r2SCAN-D4//PBE0-D3(BJ) run on the gas-phase reaction TaF4(NEt2) → TaHF4 + EtN=CHMe (remark: not checked against measurements; the saddle lies below the separated products) finished: one-step enthalpy of the transition state relative to the reactants at 298 K = 163.6 kJ/mol
ωB97M(2)//PBE0-D3(BJ) run on gas-phase reaction AlMe2(tBu) → AlHMe2 + Me2C=CH2 (remark: the same calculation in ωB97M-V missed its lab check) finished: one-step enthalpy of the transition state relative to the reactants at 298 K = 132.0 kJ/mol
ωB97M-V run on gas-phase reaction Ti(vinyl)Cl3 → TiHCl3 + C2H2 (remark: not checked against measurements; the saddle lies below the separated products) finished: one-step enthalpy of the transition state relative to the reactants at 298 K = 175.1 kJ/mol, ΔG‡ (298 K, 1 bar), one step = 178 kJ/mol, ΔG‡ (500 K, 1 bar), one step = 179 kJ/mol, ΔG‡ (700 K, 1 bar), one step = 179 kJ/mol, entropy of activation at 298 K and 1 bar (one step) = -9 J/(mol K)
PBE0-D3(BJ)//ωB97X-D3(BJ) run on ligand-exchange pathway from SiH(CH₃)₃ + Al(CH₃)₃ to Si(CH₃)₄ + AlH(CH₃)₂ in the gas phase (remark: not checked against measurements) finished: H(TS) − H(separated reactants) at 298 K on the singlet (S = 0) surface = 78.9 kJ/mol
PBE0-D3(BJ)//ωB97X-D3(BJ) (ωB97X-V for some structures) run on the gas-phase reaction MoO2Br2 + SiH(NH2)3 → MoH(O)2Br + SiBr(NH2)3, second reactant: a molecular model of a hydride on nitride; surface modeled: silicon nitride (remark: not checked against measurements; the saddle lies below the separated products; another of the model's groups binds in the highest saddle, which may lie too low) finished: H(TS) − H(separated reactants) at 298 K on the singlet (S = 0) surface = 13.7 kJ/mol
PBE0-D3(BJ)//ωB97X-D3(BJ) run on gas-phase reaction MoO2Br2 + B(OH)(OSiH3)2 → MoO2(OB(OSiH3)2)Br + HBr, second reactant: a molecular model of boron's hydroxyl; surface modeled: silica (remark: not checked against measurements; another of the model's groups binds in the highest saddle, which may lie too low) finished: H(TS) − H(separated reactants) at 298 K on the singlet (S = 0) surface = 51.4 kJ/mol
PW6B95-D3(BJ)//ωB97X-D3(BJ) run on gas-phase reaction Ru(tmm)(CO)2 + Si(OH)3(Si(OH)3) → Ru(Si(OH)3)2(tmm)(CO)2, second reactant: a molecular model of an oxygen vacancy, which is an Si-Si bond; surface modeled: silica; tmm: trimethylenemethane (remark: not checked against measurements) finished: H(TS) − H(separated reactants) at 298 K on the singlet (S = 0) surface = -31.2 kJ/mol
PBE0-D3(BJ)//ωB97X-D3(BJ) run on the gas-phase reaction SiCl(CH3)3 + Si(OH)2(OSiH3)2 → Si(CH3)3(OSi(OH)(OSiH3)2) + HCl, second reactant: a molecular model of a geminal silanol; surface modeled: silica (remark: not checked against measurements) finished: H(TS) − H(separated reactants) at 298 K on the singlet (S = 0) surface = 97.1 kJ/mol